DFT results

1. bismuth triborate (BiB3O6) (C2, no. 5): HSE06, of the electrons alone, at long wavelengths optical anisotropy Δn 0.063, refractive index 1.582
2. CsLiZnSe2 (I-4m2, no. 119): r2SCAN+rVV10 crystal density 4.77 g cm⁻³, formation energy with respect to competing phases -45 meV/atom, crystal binding energy relative to isolated atoms 3.18 eV per atom
3. Mg2WMo2O8 (Cmc2_1, no. 36): r2SCAN with independent particles and HSE06's gap, where absorption reaches 1 per μm absorption onset (α = 1 μm⁻¹) 2.79 eV
4. Cs2CeS3 (Cmc2_1, no. 36): HSE computed minimum vertical gap between the valence and conduction bands 2.34 eV